DFT results

In the lab, Ti (P63/mmc) shows a mean surface energy of 1.7 J/m². When the (0001) facet of alpha-Ti (film thickness 16.2 Å) is calculated with DFT (PBE), the surface energy is 1.95 J/m².
When B2 CoAl (Pm$\bar{3}$m, #221) is calculated with DFT (PBEsol), the electronic density of states near the Fermi level (within about 0.2 eV) is 0.424 states/eV per atom and the avg. Fermi velocity v$_F$ is 3.221 10⁵ m/s.
We ran optB88-vdW on the (11$\bar{2}$0) facet of Ti$_2$AlC MAX phase (film thickness 7.6 Å) and found that its vacuum work function is 3.03 eV.
We ran WC on the (11-20) surface of Al2AsSb (R3m) (10.4 Å film) and found that its EA is 4.47 eV.